Calculated properties

DFT (r2SCAN) predicts that AlCa₂Sr (space group P4/mmm, No. 123) has an ab-plane ρ × λ of 19.02 10⁻¹⁶ Ω m² and a c-axis resistivity scaling figure of merit (ρ0λ) of 13.61 10⁻¹⁶ Ω m². DFT (r2SCAN) predicts that BaGaSi (space group P-6m2) has an ab-plane ρ × λ of 17.95 10⁻¹⁶ Ω m² and a c-axis resistivity scaling figure of merit (ρ0λ) of 51.78 10⁻¹⁶ Ω m². DFT (PBEsol) gives GaZn₃ (space group I4/mmm, No. 139) an ab-plane ρ × λ of 5.833 10⁻¹⁶ Ω m² and a c-axis resistivity scaling figure of merit (ρ0λ) of 6.234 10⁻¹⁶ Ω m². DFT (PBEsol) gives HfNbBN (space group R3m) (on the lattice of HfNbCN) an ab-plane ρ × λ of 10.57 10⁻¹⁶ Ω m² and a c-axis resistivity scaling figure of merit (ρ0λ) of 9.593 10⁻¹⁶ Ω m². DFT (PBEsol) gives YCuIn (space group P63/mmc) an ab-plane ρ × λ of 16.40 10⁻¹⁶ Ω m², a c-axis resistivity scaling figure of merit (ρ0λ) of 7.231 10⁻¹⁶ Ω m², a Poisson's ratio (Voigt–Reuss–Hill average) of 0.269, a polycrystalline longitudinal sound velocity of 4.393 km/s, an aggregate shear-wave velocity VS of 2.469 km/s and a Debye temperature from elastic wave velocities of 297.4 K. DFT (PBEsol) predicts that LaRhNiGa2 (space group I-4m2) has an ab-plane ρ × λ of 17.14 10⁻¹⁶ Ω m², a c-axis resistivity scaling figure of merit (ρ0λ) of 7.844 10⁻¹⁶ Ω m², a Poisson's ratio (Voigt–Reuss–Hill average) of 0.333, a polycrystalline longitudinal sound velocity of 4.483 km/s, an aggregate shear-wave velocity VS of 2.245 km/s and a Debye temperature from elastic wave velocities of 287.6 K. DFT (r2SCAN) predicts that ZnGaPdLa (space group R3m, No. 160) has an ab-plane ρ × λ of 10.23 10⁻¹⁶ Ω m² and a c-axis resistivity scaling figure of merit (ρ0λ) of 20.32 10⁻¹⁶ Ω m². DFT (r2SCAN) predicts that CuCaBaGe (space group R3m, No. 160) has an ab-plane ρ × λ of 20.51 10⁻¹⁶ Ω m² and a c-axis resistivity scaling figure of merit (ρ0λ) of 52.01 10⁻¹⁶ Ω m². DFT (PBEsol) gives VP (vanadium phosphide) (space group P6̄m2, No. 187) an ab-plane ρ × λ of 38.25 10⁻¹⁶ Ω m², a c-axis resistivity scaling figure of merit (ρ0λ) of 19.22 10⁻¹⁶ Ω m² and a relative energy E_rel vs. the NiAs-type polymorph of 13.59 meV atom⁻¹. vdW-DF2 gives CuZn (space group P6̄m2, No. 187) an ab-plane ρ × λ of 6.950 10⁻¹⁶ Ω m² and a c-axis resistivity scaling figure of merit (ρ0λ) of 7.808 10⁻¹⁶ Ω m². DFT (r2SCAN) gives AlCoTi (space group I4mm, No. 107) an ab-plane ρ × λ of 12.40 10⁻¹⁶ Ω m² and a c-axis resistivity scaling figure of merit (ρ0λ) of 14.45 10⁻¹⁶ Ω m². DFT (PBEsol) predicts that Ti3Pd2 (space group I4/mmm) has an ab-plane ρ × λ of 8.449 10⁻¹⁶ Ω m², a c-axis resistivity scaling figure of merit (ρ0λ) of 17.41 10⁻¹⁶ Ω m², a Poisson's ratio (Voigt–Reuss–Hill average) of 0.342, a polycrystalline longitudinal sound velocity of 5.341 km/s, an aggregate shear-wave velocity VS of 2.618 km/s and a Debye temperature from elastic wave velocities of 350.2 K.